Formula; Space group; Theory; Remark; Enthalpy of mixing ΔH_mix from the P2/m end members Y3Sc2InN6 and Y3Sc2GaN6 [meV/atom]
Y6Sc4InGaN12; C2/m, monoclinic; optB88-vdW; doubtful: it includes the strain energy of another functional's geometry; 1.066